At the PBEsol level, a (10-10) surface slab of Y6MnSn2 (~14 Å thick, indexed on the ordered crystal's axes, outermost Sn replaced by Pb) shows a calculated energy gap of 0.0 eV.
According to PBEsol, Hf3SiO8 (#71) has a cell volume per atom of 11 Å³/atom.
At the r²SCAN level, the neutral H vacancy in CaAgRhH6 (#216) (simulation box of 72 atoms) shows a net spin magnetization integrated over the cell of 1 Bohr magnetons and a largest single-site spin moment (m_max) of 0.173 Bohr magnetons.
At the PBEsol level, B substituting for Si (site 3 of 5) in Ta3Si5C8 (Pm) (1 in 10) shows a density of electronic states g(E) within roughly 0.4 eV on either side of the Fermi level of 0.337 states/eV per atom.
According to evGW@r²SCAN, Pb substituting for Sn (site 1 of 4) in SiSn (#156) (on 1 of 16 sublattice sites) has a calculated largest gap near EF of 0.555 eV and a calculated highest occupied to lowest unoccupied eigenvalue gap of 0.555 eV.
According to r²SCAN, Sc3ZrCo8 (#160) has a lattice constant a of 4.803 angstrom and a length of lattice vector c of 23.53 angstrom.
At the rev-vdW-DF2 level, a neutral Au interstitial in CaPt4Au8 (C2/m) (26-atom cell, from the pure elements) (remark: doubtful: it includes the strain energy of another functional's geometry) shows a formation enthalpy of 1.4 eV.
At the r²SCAN level, Mg substituting for Bi in PtPdAuBi (#216) (on 1 of 8 sublattice sites) shows a density of electronic states g(E) within roughly 0.4 eV on either side of the Fermi level of 0.392 states/eV per atom.
At the HSE06 level, Al5As4Sb (#44) shows a calculated energy gap of 1.5 eV.
According to LDA, a neutral In-on-Ni antisite defect (next to 8 Ni and 4 V) in VNi6In (#123) (simulation box of 32 atoms) has a density of electronic states g(E) within roughly 0.4 eV on either side of the Fermi level of 0.816 states/eV per atom.
According to r²SCAN+D3(BJ), a 2D slab of NbPdTe2 (#14) (1L nanosheet) has a calculated energy gap of 0.0 eV.
According to SOGGA, a neutral O vacancy (site 3 of 4) in Gd2Si2O7 (P21/c) (44-atom cell) has a net spin magnetization integrated over the cell of 56 Bohr magnetons and a largest single-site spin moment (m_max) of 6.786 Bohr magnetons.
At the r²SCAN level, VIr2Te4Se2 (#8) shows an average bond length from Te to its 3 closest atoms of 2.654 angstrom and an average bond length from Se to its 3 closest atoms of 2.576 angstrom.
At the HSE06 level, the Ta3W4Cr (110) surface (#123) (11.1 Å thick layer) shows an E_vac − EF of 4.9 eV.
At the PET-OMat-S (machine-learned potential) level, Cu8Al (I4/mmm) shows a G_VRH of 49.48 GPa, an E_VRH of 132.5 GPa, a stiffness matrix element C11 of 225.1 GPa, a stiffness matrix element C12 of 67.64 GPa, a stiffness matrix element C13 of 119.9 GPa and a stiffness matrix element C33 of 170.2 GPa.
At the HSE06 level, the La4Zn2In (0001) surface (#166) (8.4 Å thick layer) shows a calculated energy gap of 0.0 eV.
At the LDA level, the Pt7Pd2 (0001) surface (#162) (13.5 Å thick layer) shows an E_vac − EF of 6.1 eV.
According to LDA, the CaRhSn2 (001) surface (#63) (14.9 Å thick layer) (remark: doubtful) has a density of electronic states g(E) within roughly 0.2 eV on either side of the Fermi level of 0.457 states/eV per atom.
According to r²SCAN, Al substituting for Cu in Pt7Cu (#225) (on 1 of 4 sublattice sites) (remark: doubtful) has a substitution energy E_sub of -2.4 eV.
According to r²SCAN, the PtNi3 (10-10) surface (#166) (6.0 Å thick layer) has an E_vac − EF of 4.8 eV.
According to PBEsol+DMFT, the Fe3Co4 (001) surface (#139) (9.8 Å thick layer) has a maximum long-time d-shell magnetic moment in the paramagnetic phase of 2.275 Bohr magnetons and a largest instantaneous d-electron local moment of 2.592 Bohr magnetons.
According to r²SCAN, Bi substituting for Se (site 1 of 6) in Cd4Se3Te (#156) (on 1 of 18 sublattice sites) has a lattice constant a of 4.422 angstrom, a length of lattice vector c of 29.05 angstrom, a mean dopant–neighbour distance over the 4 closest atoms of 2.853 angstrom and an atomic volume change ΔΩ/Ω0 of 1.193 %.
According to HSE06, Pt substituting for Si in CaIrO3-type MgSiO3 (on 1 of 6 sublattice sites) has a calculated largest gap near EF of 4.370 eV and a calculated highest occupied to lowest unoccupied eigenvalue gap of 4.370 eV. When undoped MgSiO3 (enstatite, Pbca) is measured, the band gap is 8.8 eV (300 K, normal-incidence specular reflectance).
According to MACE-MPA-0 (machine-learned potential), Nb4W2Mo3 (P-3m1) has a stiffness matrix element C44 of 122.0 GPa, a ν_VRH of 0.355, a polycrystalline longitudinal elastic wave velocity vl of 5.875 km s⁻¹, a transverse elastic wave velocity in the polycrystal of 2.785 km s⁻¹ and an elastic Debye temperature θD of 364.1 K.